DFT results

Crystal & Case & Functional & Remark & Result \\
\hline
gaseous CuF(hfac) & name: fluoro(hexafluoroacetylacetonato)copper & ωB97M-V//ωB97X-D3(BJ) & - & change in the anion's energy on relaxing from the neutral's geometry -0.53 eV \\
gaseous Mo(PH3) & name: (phosphine)molybdenum & ωB97M-V//ωB97X-D3(BJ) & a species has a lower, rearranged form & change in the anion's energy on relaxing from the neutral's geometry (the anion is in loosely held pieces) -0.20 eV \\